Computed values

Q: What does r2SCAN+U give for Ni3AlO6 (R3)?
A: The largest atomic moment is 1.40 μB, the magnetisation is 0.39 T, the size of the spin polarisation at Fermi level is 100 % and the lead of parallel spins over the best other order is 14 meV per magnetic atom.

Task: estimate the r2SCAN result for Sc3VO (P4/mmm).
Answer: largest atomic moment 2.99 μB, magnetisation 0.00 T, size of the spin polarisation at Fermi level 0.00 % and lead of parallel spins over the best other order -189 meV per magnetic atom